Computed values

Q: What does DFT (PBEsol) give for Ti5MoSb2 in #115?
A: The theoretical band-gap energy is 0.00 eV.

Q: What does AM05 give for In3Ga2Bi2 in #12?
A: The theoretical band-gap energy is 0.00 eV.

Q: What does B3LYP give for rutile GeO2 in P42/mnm?
A: The theoretical band-gap energy is 3.65 eV.
Experiment gives it a band gap of 4.68 eV (rutile).

Task: estimate the DFT (r2SCAN) result for Al3PAs2 in #186 (on the lattice of Ga3PAs2).
Answer: theoretical band-gap energy 2.02 eV